Simulation summary

1. gallium aluminum oxide (GaAlO3) (R32), nitrogen substitutional on oxygen (site 1 of 2), 1 in every 24 substituted: PBEsol substitution energy 5.12 eV
2. Sn2SiS4 (P2_1/c), antimony substitutional on tin (3-fold site), 1 in every 8 substituted: rev-vdW-DF2 substitution energy 1.42 eV
3. Ti2CN (I4_1/amd), phosphorus substitutional on nitrogen, 1 in every 8 substituted: r²SCAN substitution energy 3.84 eV
4. ordered CuIn0.25Ga0.75O2 (P2/m), silicon substitutional on gallium (site 1 of 3), 1 in every 6 substituted: PBEsol substitution energy -0.35 eV
5. zinc-blende gallium antimonide (F-43m), tin substitutional on antimony, 1 in every 16 substituted: PBE+D3(BJ) (remark: doubtful: it includes the strain energy of another functional's geometry) substitution energy 0.47 eV
6. barium silver silicide (Ba2AgSi3) (Fddd), gallium substitutional on silicon (site 2 of 2), 1 in every 12 substituted: PBE substitution energy 0.21 eV
7. platinum telluride (PtTe) (R-3m), gold substitutional on platinum, 1 in every 14 substituted: LDA (remark: doubtful: it includes the strain energy of another functional's geometry) substitution energy 0.64 eV
8. ordered W0.5Mo0.5Se2 (P-6m2), tantalum substitutional on tungsten, 1 in every 4 substituted: PBE (remark: doubtful: it includes the strain energy of another functional's geometry) substitution energy -0.69 eV
9. ordered Ge0.25Si0.75 (P-4m2), phosphorus substitutional on silicon (next to 4 Si), 1 in every 24 substituted: r²SCAN substitution energy 0.42 eV
10. ordered W0.75Mo0.25Te2 (Pmm2), bismuth substitutional on tellurium (site 3 of 4), 1 in every 16 substituted: PBE+D3(BJ) substitution energy 1.40 eV
11. ordered W0.25Mo0.75SeTe (P3m1), bromine substitutional on tellurium (site 1 of 4), 1 in every 16 substituted: rev-vdW-DF2 substitution energy 0.21 eV
12. Si3Ge2Sn (P3m1), phosphorus substitutional on germanium (site 4 of 4), 1 in every 12 substituted: vdW-DF-C09 (remark: doubtful: it includes the strain energy of another functional's geometry) substitution energy 0.59 eV
13. indium aluminum phosphide (In5Al2P7) (Cm), silicon substitutional on aluminum (site 1 of 2), 1 in every 6 substituted: PBEsol substitution energy 1.72 eV
14. SnSi2Ge3 (Cm), phosphorus substitutional on germanium (site 6 of 6), 1 in every 18 substituted: r²SCAN (remark: doubtful) substitution energy 0.56 eV
15. ordered In0.25Ga0.75Se0.5S0.5 (P3m1), phosphorus substitutional on selenium (site 1 of 2), 1 in every 8 substituted: PBE (remark: doubtful: it includes the strain energy of another functional's geometry) substitution energy 1.57 eV
16. ordered Hf0.5Ti0.5Si (Pmc2_1), silver substitutional on titanium, 1 in every 8 substituted: r2SCAN+rVV10 (remark: doubtful: it includes the strain energy of another functional's geometry) substitution energy 3.41 eV
17. rock-salt potassium chloride, sulfur substitutional on chlorine, 1 in every 16 substituted: PBEsol substitution energy 3.63 eV
18. TiO2 (titanium dioxide) (P3_121), fluorine substitutional on oxygen, 1 in every 18 substituted: LDA (remark: doubtful: it includes the strain energy of another functional's geometry) substitution energy 0.91 eV
19. GeSi5N8 (I-4), Bi substituting for Si (site 1 of 2), 1 in 10: PBE+D3(BJ) (remark: doubtful: it includes the strain energy of another functional's geometry) substitution energy 6.43 eV
20. Sc3GaN4 (R-3m), Co substituting for Ga, 1 in 4: MACE-MPA-0 (machine-learned potential) substitution energy 1.50 eV
21. ordered Ge1.5Si1.5N4 (R3), boron substitutional on silicon, 1 in every 6 substituted: SCAN (remark: doubtful: it includes the strain energy of another functional's geometry) substitution energy 3.17 eV
22. HfSe2 (hafnium diselenide) (P-3m1), arsenic substitutional on selenium, 1-in-18 doping, with -0.75% equibiaxial strain parallel to (0001): LDA (remark: doubtful: it includes the strain energy of another functional's geometry) substitution energy 1.86 eV
23. TiHfSrPbO6 (Pmm2), zirconium substitutional on hafnium, 1 in every 4 substituted: r²SCAN substitution energy 0.28 eV
24. Au (gold) (Im-3m), substitutional copper, 1 in every 32 substituted: r²SCAN (remark: doubtful: it includes the strain energy of another functional's geometry) substitution energy 0.01 eV
25. NbWS2Se2 (P-6m2), Te substituting for Se, 1 in 8: vdW-DF (remark: doubtful: it includes the strain energy of another functional's geometry) substitution energy 0.88 eV
26. SiGe5C6 (P31m), nitrogen substitutional on carbon (site 2 of 3), 1 in every 18 substituted: PBEsol substitution energy 0.40 eV
27. InBP2 (R3m), zinc substitutional on indium, 1 in every 7 substituted: PET-OMat-S (machine-learned potential) substitution energy -0.88 eV
28. Cd4Hg2SSe5 (P3m1), As substituting for Se (site 2 of 5), 1 in 15: PBE substitution energy 1.96 eV
29. α-quartz silica (P3_121), gallium substitutional on silicon, 1 in every 9 substituted: r2SCAN+D3(BJ) (remark: doubtful: it includes the strain energy of another functional's geometry) substitution energy 6.25 eV
30. hafnium chromium nitride (HfCr3N4) (Pm-3m), zirconium substitutional on chromium, 1 in every 12 substituted: PBEsol (remark: not the ground state; doubtful) substitution energy -3.05 eV
31. ordered AlP0.5As0.5 (R3m), tin substitutional on aluminum (next to 3 As and 1 P), 1 in every 16 substituted: PBE substitution energy 1.85 eV
32. Al2O3 (alumina) (R3m), zinc substitutional on aluminum (5-fold site), 1 in every 14 substituted: PET-OMat-S (machine-learned potential) substitution energy 5.98 eV